{"formula": "ordered Mg0.25Zn0.75Se", "sg": "P-43m, cubic", "case": "(110) surface, outermost layer MgZnSe2, subsurface Zn2Se2, from the bulk band edges", "xc": "r²SCAN", "electron affinity (EA) [eV]": 3.86}
{"formula": "hexagonal elpasolite Cs2NaAlF6", "sg": "R-3m", "case": "(0001) surface, ending in half a plane of Na over Cs, from the bulk band edges", "xc": "HSE", "electron affinity (EA) [eV]": -1.55}